Computed values

crystal & symmetry & system & theory & remark & result & expt. \\
\hline
Ba2Ru7O18 & P-1 & interstitial Mg & r²SCAN+U & - & binding energy of one added Mg atom 3.77 eV; voltage for one added Mg atom 1.88 V; volume that one added Mg atom takes up 9.4 Å³; change of the cell's net moment with one Mg atom added 2 μB & - \\
GaY$_3$N$_2$ & P6$_3$/mmc & - & r2SCAN meta-GGA & - & shear modulus 74 GPa; Young's modulus 182 GPa & - \\
NbGe & P2$_1$3 & - & DFT (PBEsol) & - & bulk modulus 174 GPa & - \\
PdTcHf$_2$ & Fm-3m & - & r²SCAN+rVV10 & - & shear modulus 70 GPa; Young's modulus 186 GPa & - \\
BaGe$_7$N$_{10}$ & Pc & (010)-oriented surface & r²SCAN+rVV10 & a learned potential puts a cut that couldn't be used 0.27 J/m² lower & semilocal electron affinity 3.07 eV; semilocal ionisation energy 5.97 eV & - \\
AlCo$_2$Lu$_2$ & Immm & (001)-oriented surface & r2SCAN meta-GGA & - & surface energy 1.36 J/m² & - \\
W$_7$IrSn$_8$O$_{32}$ & P1 & - & r2SCAN meta-GGA & - & formation energy -1.89 eV per atom & - \\
Ru$_2$Y$_2$Si & C2/c & - & r2SCAN meta-GGA & - & volume 19.6 Å³ per atom & - \\
Al$_{16}$InSb$_{15}$O$_{48}$ & R3 & - & optB86b-vdW & - & net magnetic moment 0.00 μB per atom & - \\
L11 CuPt & - & - & r2SCAN meta-GGA & - & shear modulus 82 GPa; Young's modulus 218 GPa & - \\
ordered ZnTe$_{0.125}$Se$_{0.875}$ & F-43m & (110)-oriented surface & r²SCAN+rVV10 & - & surface energy 0.52 J/m² & - \\
Nb$_2$Y$_5$O$_{12}$ & C2/m & - & r²SCAN+rVV10 & - & elongation of the equilibrium shape 1.27; flatness of the equilibrium shape 1.07; share of the equilibrium shape on its main form of face 46 %; mean surface energy of the equilibrium shape 1.27 J/m²; formation energy of a 5 nm particle -3.498 eV per atom; sphericity of the equilibrium shape 0.901 & - \\
rhombohedral Bi2Te3 & R-3m & - & rev-vdW-DF2 & - & density 7.62 g/cm³; energy above competing phases -23 meV/atom & density 7.7 g/cm³ (rhombohedral, 293 K) \\
Os$_2$Si$_3$ (osmium sesquisilicide) & P-4c2 & - & HSE06 hybrid DFT & - & computed least direct gap 1.38 eV; computed band gap with spin-orbit coupling 1.20 eV & Os2Si3 (Ru2Si3 type, orthorhombic, Pbcn): band gap 2.3 eV (300 K, direct); Os2Si3 (orthorhombic, Pbcn): band gap 2.3 eV \\
MoTaTi$_4$ & C2/m & (310)-oriented surface & r2SCAN meta-GGA & - & surface energy 2.16 J/m² & - \\
Sn$_{15}$HfS$_{32}$ & R-3m & - & r²SCANh & - & computed band gap 1.99 eV & - \\
MnAg$_3$F$_7$ & P4/mbm & - & r²SCAN+rVV10 & - & volume 12.8 Å³ per atom & - \\
Hf7ZrO16 & P-1 & - & r²SCAN+rVV10 & - & bulk modulus 190 GPa & - \\
Ti$_7$Al$_2$O$_{15}$ & C2/m & (001)-oriented surface & r2SCAN meta-GGA & - & surface energy 1.02 J/m² & - \\
Sc3CuGa2 & P-3m1 & - & r²SCAN+rVV10 & - & volume 18.0 Å³ per atom & - \\
Fe$_4$NbTi$_5$ & P4/mmm & - & r2SCAN meta-GGA & - & elongation of the equilibrium shape 1; flatness of the equilibrium shape 1.23; share of the equilibrium shape on its main form of face 27 %; mean surface energy of the equilibrium shape 2.60 J/m²; formation energy of a 5 nm particle 0.122 eV per atom; sphericity of the equilibrium shape 0.94 & - \\
scheelite-type strontium tungstate & - & - & the study of doping limits (r²SCAN+rVV10, against HSE06's band edges) & - & p-type doping limit above the valence-band top 0.98 eV & - \\
BiAgS & Pnma & - & r2SCAN meta-GGA & - & formation energy -0.10 eV per atom & - \\
CuSbS & Pnma & - & the study of doping limits (r²SCAN, against HSE06's band edges) & - & n-type doping limit below the conduction-band bottom -0.06 eV; p-type doping limit above the valence-band top -0.81 eV; lower doping limit -0.81 eV & - \\